Computed values

With HSE06, we obtain for molybdenum at the zirconium position in monoclinic zirconia (space group P2<sub>1</sub>/c, #14) (charge +1, spin 1/2, about C1 symmetry, nucleus: Zr with 7 O at 2.03 to 2.28 Å, 3.32 Å from the atom with the most spin) (remark: hardly checked against measurements for such a metal; the isotropic part is numerically unsure by about 3 MHz; the isotropic part lacks core polarization) a ⁹¹Zr hyperfine interaction tensor eigenvalue closest to zero of -4.46 MHz, a ⁹¹Zr hyperfine interaction tensor eigenvalue of second-largest magnitude of -4.93 MHz and a ⁹¹Zr principal hyperfine coupling constant of largest magnitude of -6.53 MHz.
Calculations on Ag on Hf's site in HfZrO4 (space group Pc) (polar orthorhombic phase, Hf and Zr in alternate (001) planes, charge +1, spin 1, about C1 symmetry, nucleus: Zr with 7 O at 2.02 to 2.26 Å, 4.37 Å from the atom with the most spin) with HSE06 (remark: hardly checked against measurements for such a metal; a lower, rearranged state exists; the isotropic part is numerically unsure by about 3 MHz; the isotropic part lacks core polarization) yield a ⁹¹Zr hyperfine interaction tensor eigenvalue closest to zero of 5.93 MHz, a ⁹¹Zr hyperfine interaction tensor eigenvalue of second-largest magnitude of 6.83 MHz and a ⁹¹Zr principal hyperfine coupling constant of largest magnitude of 7.25 MHz.